Simulation summary

LiSi2N3 [Cmc21] by r2SCAN+rVV10 => formation energy -1.4 eV per atom